## an uncharged 180° domain wall in an SnS-type monolayer of PbGeSe2 (Ge and Se above, Pb and Se below), started on a row with an upper metal, two walls per 6 cells
DFT-LDA results
remark: not checked against measurements; the wall may be at a saddle, and functionals differ widely
wall energy (negative if stripes are preferred): 34.80 meV/Å
peak polar displacement between the walls as a share of the uniform layer's: 1.08